| Formula | Space group | Functional | Density of states within about 0.2 eV of the Fermi level [states/eV per atom] |
|---|---|---|---|
| HfNbO4 | P-4m2 | DFT-LDA | 0.656 |